Task: estimate the DFT-PBEsol result for YbPd4Pt in Cmmm (remark: doubtful: the cell and its end members may not have kept one structure).
Answer: energy relative to the composition-weighted average of YbPt5 and YbPd5 in their P6/mmm forms -15.00 meV/atom